Computed values

RuPt2AgCu4 [#166] (ε_biax = +1.5% in the (11-20) plane) was studied in TM, where its density of states within about 0.2 eV of the Fermi level equals 0.628 states/eV per atom, its spin polarisation near the Fermi level equals -39.58 % and its largest spin moment on one atom equals 1.479 μB.
NaNi2Ga [#194] was studied in HSE, where its density of states within about 0.2 eV of the Fermi level equals 0.274 states/eV per atom, its shear modulus (Hill average) equals 23.51 GPa, its Young's modulus (Hill average) equals 58.23 GPa, its elastic constant C11 equals 133.0 GPa, its elastic constant C12 equals 37.19 GPa and its elastic constant C13 equals 3.03 GPa.
Within GGA-PBEsol, CoPt2Zn [P4mm] (on the lattice of CoNi2Zn) is found to have a density of states within about 0.2 eV of the Fermi level of 0.725 states/eV per atom, a mean Fermi velocity of 4.219 10⁵ m/s, a spin polarisation near the Fermi level of -42.79 % and a largest spin moment on one atom of 1.192 μB.
Within vdW-DF-cx, ZrSn2 [#181] is found to have a density of states within about 0.2 eV of the Fermi level of 0.438 states/eV per atom.
Ga7Bi2 [#162] was studied in HLE17, where its density of states within about 0.2 eV of the Fermi level equals 0.475 states/eV per atom.
Within r²SCAN, FeCo5Pd [R3m] (-1.6% uniaxial strain along [11-20]) is found to have a density of states within about 0.2 eV of the Fermi level of 0.812 states/eV per atom, a spin polarisation near the Fermi level of -66.36 % and a largest spin moment on one atom of 2.825 μB.
Within vdW-DF3-opt2, Ti3C2N [#71] (pressure: 6 GPa) is found to have a density of states within about 0.2 eV of the Fermi level of 0.261 states/eV per atom.
PbSnBi2 [#122] was studied in HSE, where its density of states within about 0.2 eV of the Fermi level equals 0.523 states/eV per atom.
Mn2Ge [#194] (uniaxial [0001] strain of -3%) was studied in mBEEF, where its density of states within about 0.2 eV of the Fermi level equals 0.481 states/eV per atom, its spin polarisation near the Fermi level equals -9.33 % and its largest spin moment on one atom equals 3.307 μB.
ZrTa3Al2 [#42] (lattice parameters set to ZrTa3Ga2 values) was studied in GGA-PBEsol, where its density of states within about 0.2 eV of the Fermi level equals 0.475 states/eV per atom.
Within rev-vdW-DF2, HfTiSe4 [C2/m] is found to have a density of states within about 0.2 eV of the Fermi level of 0.220 states/eV per atom.
Within rMS-RPBEl, Bi2Se2Te [#139] is found to have a density of states within about 0.2 eV of the Fermi level of 0.344 states/eV per atom.
Ti3Cu [Pm-3m] (+0.5% biaxial strain in the (110) plane) was studied in rSCAN, where its density of states within about 0.2 eV of the Fermi level equals 1.558 states/eV per atom and its mean Fermi velocity equals 1.658 10⁵ m/s.
α-WB (+4.5% [100] uniaxial strain, lateral dimensions fixed) was studied in GGA-PBEsol, where its density of states within about 0.2 eV of the Fermi level equals 0.320 states/eV per atom, its energy relative to the unstrained cell equals 33.34 meV/atom and its uniaxial stress, positive in tension equals 22.13 GPa.
Sr2Au6Sn [#12] was studied in GGA-PBEsol, where its density of states within about 0.2 eV of the Fermi level equals 0.347 states/eV per atom.
Sc3Au2Zn4 [C2/m] was studied in r2SCAN-L, where its density of states within about 0.2 eV of the Fermi level equals 0.551 states/eV per atom.
Within LDA, Hf5Ru4Co [#123] is found to have a density of states within about 0.2 eV of the Fermi level of 0.422 states/eV per atom.
Within r²SCAN, V3Ta2Al [#123] is found to have a density of states within about 0.2 eV of the Fermi level of 0.971 states/eV per atom.
Within GGA-PBEsol, BaSr4Y4 [#139] is found to have a density of states within about 0.2 eV of the Fermi level of 1.823 states/eV per atom, a shear modulus (Hill average) of 9.66 GPa, a Young's modulus (Hill average) of 25.15 GPa, an elastic constant C11 of 37.95 GPa, an elastic constant C12 of 5.71 GPa and an elastic constant C13 of 19.22 GPa.
Nb [Cccm] was studied in r2SCAN+SOC, where its density of states within about 0.2 eV of the Fermi level equals 0.983 states/eV per atom.
Ni5Al3 [#156] was studied in HISS (remark: doubtful: the cell isn't fully relaxed), where its density of states within about 0.2 eV of the Fermi level equals 0.295 states/eV per atom, its spin polarisation near the Fermi level equals -9.04 % and its largest spin moment on one atom equals 0.981 μB.
Mg3Pt2Ga4 [C2/m] was studied in r²SCAN, where its density of states within about 0.2 eV of the Fermi level equals 0.251 states/eV per atom.
CaSc2FeO6 [#148] was studied in LDA, where its density of states within about 0.2 eV of the Fermi level equals 0.604 states/eV per atom, its spin polarisation near the Fermi level equals -100 % and its largest spin moment on one atom equals 1.725 μB.
Within r²SCAN, YSc2GaC [#123] is found to have a density of states within about 0.2 eV of the Fermi level of 0.153 states/eV per atom, a shear modulus (Hill average) of 82.94 GPa, a Young's modulus (Hill average) of 194.1 GPa, an elastic constant C11 of 221.2 GPa, an elastic constant C12 of 48.24 GPa and an elastic constant C13 of 29.73 GPa.